AlLu₃O₆ [P2₁/m]
functional: r2SCAN+rVV10
net spin moment: 0.00 μB/atom

N₃SrW [C2/m], temperature: 300, grain: 20
functional: DFT (r2SCAN)
c-axis κ_lat at 300 K from first-principles Boltzmann transport (r²SCAN): 7.47 W/m·K

Fe₂Ga₃Mn [Cmmm]
functional: r2SCAN+DMFT at 600 K with a fixed double counting, paramagnetic, from the conductivity under 0.5 eV
DMFT plasma frequency from the optical conductivity below 0.5 eV: 3.69 eV

Au₃CaSi [P4/nmm]
functional: DFT (r2SCAN)
formation energy per atom: -0.55 eV/atom